- Rh3Ga (I4/mmm): DFT (PBE) density 11.14 g cm⁻³, formation energy ΔE_cp relative to the most competing phases 14 meV/atom, cohesive energy per atom 5.27 eV/atom, Fermi-level density of states 0.74 per eV per atom
- hexagonal As3 Cd3 Na2 Rb1 (P6₃/mcm): r2SCAN meta-GGA density 4.61 g cm⁻³, formation energy ΔE_cp relative to the most competing phases 82 meV/atom, cohesive energy per atom 2.07 eV/atom
- Na2Cu11Au6 (R-3m): r2SCAN meta-GGA density 11.06 g cm⁻³, formation energy ΔE_cp relative to the most competing phases 64 meV/atom, cohesive energy per atom 3.52 eV/atom, Fermi-level density of states 0.27 per eV per atom
- Cs2AgGaF6 (Fm-3m): r2SCAN+rVV10 density 5.57 g cm⁻³, formation energy ΔE_cp relative to the most competing phases -50 meV/atom, cohesive energy per atom 4.06 eV/atom